First-principles data

Compound & Space group & Case & Functional & Remark & Result \\
\hline
Hf2Y2GeSi & P4mm & - & PET-OMat-S (machine-learned potential) & - & volume 23 Å^3/atom \\
ZnN6 & C2 & - & LDA & doubtful & electron effective mass 1.49 m_e \\
Ta2ZrC3 & Immm & - & TM & - & formation energy from the elements -0.8 eV per atom \\
Sn3Cd2O8 & C2/m & pressurized to 6 GPa & vdW-DF2 & - & volume 14 Å^3/atom \\